First-principles data

We ran optB88-vdW//rev-vdW-DF2 on *CCO → *C2 + *O over Rh(100) (remark: not checked against measurements) and found that its reaction energy (each species adsorbed separately) is 1.02 eV.